Simulation summary

r2SCAN run on rock salt TiC (Fm-3m), (100) face, outermost layer TiC, subsurface TiC finished: electron work function = 4.60 eV; vs measured: work function = 3.8 eV ((100) face)
r2SCAN with HSE06 band edges run on Ga3AlO6 (P-1), Mg on Al's site (remark: further charges may be stable) finished: ε(0/-) − Ev = 1.29 eV, Ec − ε(0/-) = 3.35 eV
r2SCAN run on hexagonal Au2NbVS4 (P-6m2), (10-11) face, outermost layer S, subsurface Nb finished: electron work function = 4.27 eV
r2SCAN run on cubic Mn2CoAl (F-43m), isolated Sn solute atom (remark: it replaces Al; with a chemical potential of -0.56 eV for the replaced atom) finished: heat of solution with respect to the pure elemental solute = 0.80 eV